[HSE06 on r2SCAN geometries] amorphous InGaZnO₄ with a low mass density of 5.53 g cm⁻³, Ga atom (bonded to 5 O; 3.85 Å from the defect) at interstitial H (charge +1; as a hydroxyl; nearest metals Ga at 2.4 Å, In at 2.7 Å, Ga at 2.8 Å, Zn at 2.9 Å and In at 3.5 Å) (remark: such values missed their lab check; a learned potential made the glass): ⁷¹Ga NMR quadrupolar coupling parameter C_Q = 9.2 MHz
[r2SCAN+rVV10//rev-vdW-DF2] *CCHCH(O)CHCHC → *CCHCHC(O)CHC + *H over Ru(101̄5) (remark: not checked against measurements): energy of reaction with all species adsorbed separately = -0.80 eV
[PBEsol ΔSCF on HSE06 geometries] Si3N4 on the polar faces of Al0.25Ga0.75N, N atom (bonded to 3 Si at 1.70 to 2.04 Å; 2.0 Å from the defect's centre; 1.8 Å into the amorphous Si3N4 from the interface at the N face (000-1) of Al0.25Ga0.75N) at a Si dangling bond (backed by three N) (charge -1; 1.0 Å into the amorphous Si3N4 from the interface at the N face (000-1) of Al0.25Ga0.75N) in a stack (remark: atoms' shifts narrowly missed their lab check; one small model of the interface): E_B(N 1s, with defect) − E_B(N 1s, same atom without defect) = -1.19 eV, ΔE_B^initial(N 1s) vs. the same atom without the defect = -0.94 eV, final-state component of the N 1s CLS vs. the same atom in the defect-free cell = -0.25 eV
[optB88-vdW//rev-vdW-DF2] Al(CH3)Cl2 adsorbed on Ni(111) (remark: the same calculation in rev-vdW-DF2 missed its lab check on binding energies; a bond is so stretched that an adsorbate may be little more than its pieces; some starts fell apart, so it may be short-lived): harmonic Gibbs free energy of adsorption at 10 Pa and 200 °C = -0.49 eV, harmonic Gibbs free energy of adsorption at 10 Pa and 300 °C = -0.24 eV, harmonic Gibbs free energy of adsorption at 10 Pa and 400 °C = 0.01 eV